First-principles data

According to GGA-PBEsol, a (10-14)-oriented surface of Ti2CN (space group R-3m) has a work function of 3.5 eV.